{"compound": "SrMgHfPt2", "space_group": "I-4m2", "method": "MACE-MPA-0 (machine-learned potential)", "average volume per atom [Å³/atom]": 23.0}
{"compound": "ZrHfNbN3", "space_group": "P3m1", "system": "-0.75% biaxial strain in the (0001) plane", "method": "HSE", "theoretical bandgap [eV]": 0.00}
{"compound": "Au2HgCl2Br2", "space_group": "C2", "system": "in the Ag2HgCl2Br2 lattice", "method": "GGA-PBEsol", "remark": "without LO-TO splitting", "maximum zone-center phonon frequency (no LO-TO splitting) [cm⁻¹]": 318}
{"compound": "In2Al3As2Sb3", "space_group": "R3m", "method": "SevenNet-0 (machine-learned potential)", "B_0 [GPa]": 47}
{"compound": "SnC7", "space_group": "P-43m", "method": "HSE", "theoretical bandgap [eV]": 2.47}
{"compound": "Cs2Na2HgAs2", "space_group": "R-3m", "method": "r²SCAN", "remark": "doubtful", "directional harmonic mean hole mass ⟨1/m_h*⟩⁻¹ [m_0]": 1.528}
{"compound": "HfTi2Au2NiAl3", "space_group": "Amm2", "system": "in the HfTi2Rh2NiAl3 lattice", "method": "GGA-PBEsol", "DOS near E_F (about ±0.2 eV) [states/eV per atom]": 0.694}
{"compound": "2H-TaS2", "space_group": "P63/mmc", "system": "+3% biaxial strain in the (0001) plane", "method": "rSCAN", "DOS near E_F (about ±0.2 eV) [states/eV per atom]": 0.867}